{"compound": "BaLiSe3Y", "space_group": "#11", "method": "mBEEF", "energy of formation [eV/atom]": -2.05}
{"compound": "Ni4CuSe8", "space_group": "F-43m", "method": "rev-vdW-DF2", "remark": "doubtful: it includes the strain energy of another functional's geometry", "energy of formation [eV/atom]": -0.26}
{"compound": "Co2Ge3", "space_group": "#15", "method": "DFT-r2SCAN", "energy of formation [eV/atom]": 0.00}
{"compound": "Al2AsB3P4", "space_group": "#160", "method": "DFT-r2SCAN", "energy of formation [eV/atom]": -0.28}
{"compound": "tantalum monoarsenide", "space_group": "#194", "method": "PET-OMat-S (machine-learned potential)", "energy of formation [eV/atom]": -0.41}
{"compound": "Al3V4", "space_group": "#139", "method": "r²SCAN+rVV10", "remark": "doubtful: it includes the strain energy of another functional's geometry", "energy of formation [eV/atom]": -0.23}
{"compound": "B3TaTi", "space_group": "#63", "method": "MACE-MPA-0 (machine-learned potential)", "energy of formation [eV/atom]": -0.95}
{"compound": "Co2La4Mg3", "space_group": "#10", "method": "SevenNet-l3i5 (machine-learned potential)", "energy of formation [eV/atom]": -0.16}
{"compound": "C3CoN3Sr3", "space_group": "#176", "method": "SevenNet-l3i5 (machine-learned potential)", "energy of formation [eV/atom]": -0.69}
{"compound": "Co3Ir2", "space_group": "#139", "method": "DFT-PBEsol", "energy of formation [eV/atom]": 0.07}
{"compound": "MgNi3", "space_group": "#115", "method": "DFT (LDA)", "remark": "doubtful: it includes the strain energy of another functional's geometry", "energy of formation [eV/atom]": -0.12}
{"compound": "InAlTe3", "space_group": "R3m", "system": "sheet, 1 layer", "method": "optB86b-vdW", "remark": "doubtful: it includes the strain energy of another functional's geometry", "energy of formation [eV/atom]": -0.22}
{"compound": "CaGa2Pt2", "space_group": "#129", "method": "DFT-r2SCAN", "energy of formation [eV/atom]": -0.95}
{"compound": "BiCa2KO5", "space_group": "#71", "method": "DFT-HSE06", "energy of formation [eV/atom]": -1.93}
{"compound": "As2Au2BiPd2SbSr2", "space_group": "#74", "method": "DFT-HSE06", "energy of formation [eV/atom]": -0.67}
{"compound": "CoFe4NiSn6", "space_group": "#71", "method": "DFT-PBEsol", "energy of formation [eV/atom]": -0.10}
{"compound": "InLa2LiMg3Pt", "space_group": "#8", "method": "DFT-HSE06", "remark": "doubtful: it includes the strain energy of another functional's geometry", "energy of formation [eV/atom]": -0.49}
{"compound": "ordered InGaTe2.5S0.5", "space_group": "#8", "method": "r²SCAN+D3(BJ)", "energy of formation [eV/atom]": -0.41}
{"compound": "Au6Bi2Ge", "space_group": "#164", "method": "DFT-HSE06", "remark": "doubtful: it includes the strain energy of another functional's geometry", "energy of formation [eV/atom]": 0.08}
{"compound": "ScIn3AlN5", "space_group": "Imm2", "method": "DFT-PBEsol", "energy of formation [eV/atom]": -0.61}
{"compound": "CaAl2Si2-type As2BaMg2", "method": "r²SCAN+rVV10", "energy of formation [eV/atom]": -1.15}
{"compound": "Ba2Br3ClH2", "space_group": "#6", "method": "DFT-PBEsol", "energy of formation [eV/atom]": -1.84}
{"compound": "Ca2O8SnTi2", "space_group": "#12", "method": "DFT-HSE06", "energy of formation [eV/atom]": -2.93}
{"compound": "ordered Mg2.5Zn0.5Ga2", "space_group": "#123", "method": "r²SCAN+SOC", "remark": "doubtful: it includes the strain energy of another functional's geometry", "energy of formation [eV/atom]": -0.10}